First-principles data

crystal, system, method, calculated Eg^dir [eV]
SrS (strontium sulfide), "(001)-cut slab, about 15 Å thick", LAK, 3.061